Simulation summary

PBEsol ΔSCF on r²SCAN+rVV10 geometries run on hydroxylated monoclinic HfO2(-111), with 2.3 terminal OH and 2.3 bridging OH per nm², O atom (in C8H8O2Ru; bonded to C, and to Hf of the surface) of the adsorbed product of the step Ru(chd)(CO)3 → Ru(chd)(CO)2* + CO (chd = 1,3-cyclohexadiene), coverage 0.76 per nm² (remark: its lab check passed, but had no case like this; the product may have lower forms) finished: O 1s XPS peak position on a binding-energy scale zeroed at the adsorbate-free surface's vacuum level and calibrated with one measured line = 538.00 eV, O 1s relative binding energy (substrate line set to zero) = 2.65 eV
ωB97X-D3(BJ) run on gaseous MoCp2(NH2)⁺, singlet, cation of: amidobis(cyclopentadienyl)molybdenum finished: shortest center-to-ligand Mo-C distance = 2.266 angstrom, longest center-to-ligand Mo–C distance = 2.329 angstrom, r(Mo-N) = 1.931 angstrom, angle at Mo between the Cp ring centers = 141 °, Cnt–Mo–N angle (Cnt = cyclopentadienyl centroid) = 109 °
RPBE//rev-vdW-DF2 run on the reaction SiCl2CH3* → SiClCH3* + Cl* on Si-terminated NiSi2(111) (remark: not checked against measurements) finished: energy change of the surface reaction, each species adsorbed on its own = 0.14 eV
ωB97M-V//ωB97X-D3(BJ) run on gas-phase dissociation ZnEt(NCO) → ZnEt + NCO (remark: not checked against measurements) finished: D_0 = 4.55 eV
harmonic transition-state theory on r²SCAN+rVV10//rev-vdW-DF2 run on Ti(HI)NI2(ads) → TiNI2(ads) + HI(ads) on mixed-terminated (N/Ti) TiN(100) (remark: the same calculation in rev-vdW-DF2 missed its lab check on barriers) finished: log10 of the reverse rate constant in s⁻¹ at 300 °C, per site at unit coverages = 11.0
ωB97M-V/SMD//B3LYP-D4 with no outer waters run on the aqueous conversion of [Cu(C5H5N)(H2O)2]⁺ (distorted T-shaped, singlet, ligand bound by 1 ring N) to [Cu(C5H5N)(H2O)3]⁺ (tetrahedral, singlet, ligand bound by 1 ring N), balanced by liquid water; ligand, in any protonation state: pyridine (remark: not checked against measurements) finished: standard free energy change ΔG° at 25 °C = 7.8 kJ/mol
r²SCAN+rVV10 run on P42/nmc tetragonal ZrO2 containing 6.25% titanium on the metal sites, coherent with the (111) plane of the polar phase at +2% biaxial strain, in its own most stable orientation, one SQS supercell (Zr30Ti2O64) finished: mean net Bader charge of Ti = 2.35 e, mean net Bader charge of Zr = 2.69 e, mean net Bader charge of O = -1.34 e
LDA on r²SCAN+rVV10 geometries run on a free-standing (101) film of 8 cation layers cut from tetragonal (P42/nmc) Hf0.5Zr0.5O2, indexed on a 3.6 × 3.6 × 5.2 Å cell, Hf and Zr in alternate planes, bare (remark: not checked against measurements) finished: surface energy per unit area (mean of both faces) = 1.44 J m-2, relative energy ΔE referenced to monoclinic P21/c bulk = 337.9 meV per cation, E_rel of the parent crystal (reference: bulk monoclinic P21/c) = 84.7 meV per cation, magnitude of the vacuum-level step across the film = 0.01 eV
PBEsol on HSE06 geometries run on Si(110)/SiO2/HfO2 stack, O vacancy (charge 0; 1.6 Å into the amorphous SiO2 from the SiO2/HfO2 interface nearest the channel's upper face; nearest its centre are Si at 1.4 Å, Si at 1.4 Å and O at 2.1 Å) in a stack (remark: atoms' shifts narrowly missed their lab check; one small model of the interface) finished: defect-induced O 1s core-level binding-energy shift without final-state effects, for an individual atom 3.5 Å from the defect centre = 0.01 eV, defect-induced O 1s core-level binding-energy shift without final-state effects, for an individual atom 3.8 Å from the defect centre = 0.02 eV, mean defect-induced chemical shift of the silicon 2p binding energy (initial state, 2 atoms at 3.9 Å from the defect centre) = 0.03 eV
r²SCAN+rVV10 run on Hf0.5Zr0.5O2:Mg (3.12 cat%) in the monoclinic P21/c phase with compensating V_O on 1.56% of sites, coherent with the (111) plane of the polar phase at +3% biaxial strain, in its own most stable orientation, one SQS supercell (Zr16Hf15MgO63) finished: mean net Bader charge of Mg = 1.77 e, mean net Bader charge of Hf = 2.72 e, mean net Bader charge of Zr = 2.68 e, mean net Bader charge of O = -1.35 e
DFT-r2SCAN run on InGaZnO4 (amorphous), O atom (bonded to 1 In and 2 Ga; 1.79 Å from the defect) at interstitial H (charge +1; as a hydroxyl; nearest metals In at 2.4 Å, Zn at 2.5 Å, Zn at 2.6 Å, In at 2.6 Å and Ga at 2.7 Å) (remark: not checked against measurements; a learned potential made the glass; without the cell's charged background, about 0.2 eV higher per unit of positive charge; with the core hole its sign may differ) finished: initial-state O 1s core-level binding energy shift relative to the O average in the defect-free film = 0.41 eV, ΔEB(O 1s, initial state) with respect to the same site in the defect-free cell = 0.40 eV
rev-vdW-DF2 run on Ru(10-15) surface with adsorbed single Ru atoms, lateral cell area: 1.35 nm² finished: surface work function at 17.7 adsorbates/nm² = 4.84 eV, average Bader charge per adsorbate at a coverage of 17.7 nm⁻² = -0.04 e
CCSD(T)//PBE0-D3(BJ) run on gas-phase reaction BH3 + H2S → BH2(SH) + H2 (remark: not checked against measurements; the barrier from the reactants' complex may be much higher) finished: enthalpy of activation at 298 K (one step, relative to separated reactants) = 22.3 kJ/mol
harmonic transition-state theory on optB88-vdW//rev-vdW-DF2 run on Al–I bond cleavage (Al(Me-amd)I* → Al(Me-amd)* + I*) on the Al/Co termination of CoAl(110), Me-amd: N,N'-dimethylacetamidinate (remark: the same calculation in rev-vdW-DF2 missed its lab check on barriers; a bond is so stretched that an adsorbate may be little more than its pieces) finished: log10(kf/s⁻¹) at 200 °C = 10.7, log10(kf/s⁻¹) at 300 °C = 11.0, log10(kf/s⁻¹) at 400 °C = 11.2
RPBE run on Si2Ti [Cmcm, no. 63], Ge atom occupying a Si lattice site, 4c silicon site, first neighbor another silicon atom 2.51 Å away (remark: not checked against measurements) finished: formation energy relative to the most stable Ge site in the extreme Ti-rich limit, where a native defect has zero formation energy = 0.02 eV, formation energy relative to the most stable Ge site in the extreme Si-rich limit, where a native defect has zero formation energy = 0.02 eV, formation energy above that of the most favorable Ge site, for chemical potentials at the middle of their allowed range = 0.02 eV
rev-vdW-DF2 run on surface reaction Ti(CH3CH(CH2)CH3)F3(ads) → Ti(CH3C(CH2)CH3)F3(ads) + H(ads) on Al-terminated Al3Ti(110) (remark: the barrier may be too low, as DFT didn't follow the whole path) finished: dTS(C-H), breaking bond = 1.46 angstrom, magnitude of the imaginary vibrational wavenumber at the saddle point, slab kept rigid = 469 1/cm, net atomic Bader charges summed over the adsorbate in the transition state = -1.58 e, zero-point energy correction to the forward activation energy = -0.13 eV